Computed values

tetragonal SrPd4Si2(0 0 1) in P4_2/mnm, no. 136 (slab thickness = 9.4 Å) was studied in mTASK, where its calculated band gap equals 0.0 eV. Within HSEsol, monoclinic YWN3 in C2/c, no. 15 is found to have a calculated band gap of 3.3 eV. orthorhombic Ta5NbMo6 in Immm, no. 71 was studied in r²SCAN+SOC, where its calculated band gap equals 0.0 eV. Within DFT-r2SCAN, tetragonal BaCuSn3(1 0 0) in I4mm, no. 107 (slab thickness = 7.3 Å) is found to have a calculated band gap of 0.0 eV. Within DFT-PBEsol, triclinic Na3LiWO5(1 0 0) in P-1, no. 2 (slab thickness = 10.4 Å) is found to have a calculated band gap of 2.5 eV. tetragonal Ti2Nb5Mo(1 0 0) in I4/mmm, no. 139 (slab thickness = 11.4 Å) was studied in DFT-HSE06, where its calculated band gap equals 0.0 eV. Within DFT-PBEsol, ThCr2Si2-type SrCo2Si2(1 0 0) in I4/mmm, no. 139 (slab thickness = 3.9 Å) is found to have a calculated band gap of 0.0 eV. orthorhombic PdPtSi2 in Pmn2_1, no. 31 was studied in r²SCAN+rVV10+SOC, where its calculated band gap equals 0.0 eV. monoclinic Ca2RhF8(0 0 1) in C2/m, no. 12 (slab thickness = 8.5 Å) was studied in DFT-HSE06, where its calculated band gap equals 2.3 eV. Within DFT-r2SCAN, Ta3Ru2Al in P4/mmm is found to have a calculated band gap of 0.0 eV. The (100) surface of Cs2AgBiCl6 in I4/m (11.3 Å film) was studied in DFT-HSE06, where its calculated band gap equals 2.5 eV. Experiment gives bulk Cs2AgBiCl6 (double perovskite, Fm-3m) a band gap of 2.77 eV. tetragonal VW2Ge3Si3(1 1 0) in I4mm, no. 107 (slab thickness = 4.6 Å) was studied in GAM, where its calculated band gap equals 0.0 eV. The (110) surface of MnCo4Pd in P2/m (8.9 Å film) was studied in DFT-HSE06, where its calculated band gap equals 0.0 eV. Within r²SCAN+rVV10+SOC, orthorhombic Hf2AlSi2(1 0 0) in Immm, no. 71 (slab thickness = 9.6 Å) is found to have a calculated band gap of 0.0 eV. monoclinic VH4O2Cl2 in C2/m, no. 12 was studied in DD-r²SCANH (remark: not the ground state), where its calculated band gap equals 5.6 eV. Within DFT-PBEsol, tetragonal Ta3Nb5(1 1 0) in P4/mmm, no. 123 (slab thickness = 6.9 Å) is found to have a calculated band gap of 0.0 eV. The (010) surface of CrPd2Au6 in C2/m (4.0 Å film) was studied in DFT-HSE06 (remark: not the ground state), where its calculated band gap equals 0.0 eV. orthorhombic In2NAs(1 1 0) in Pmc2_1, no. 26 (slab thickness = 6.7 Å) was studied in BEEF-vdW, where its calculated band gap equals 0.8 eV. tetragonal LaPtGa3(1 0 0) in I4mm, no. 107 (slab thickness = 6.5 Å) was studied in HISS, where its calculated band gap equals 0.0 eV. monoclinic In3AlN2As2 in Cm, no. 8 was studied in DFT-PBEsol, where its calculated band gap equals 0.0 eV. Within DFT-HSE06, orthorhombic Ag2GeSSe2(1 0 0) in Cmc2_1, no. 36 (slab thickness = 12.1 Å) is found to have a calculated band gap of 1.7 eV. Within HSE12, hexagonal VSn2 in P6_222, no. 180 is found to have a calculated band gap of 0.0 eV. orthorhombic RaMg2S3(0 1 0) in Immm, no. 71 (slab thickness = 7.8 Å) was studied in HISS, where its calculated band gap equals 3.2 eV. monoclinic NbSe2Br2 in C2/m, no. 12 was studied in HISS+SOC, where its calculated band gap equals 2.2 eV.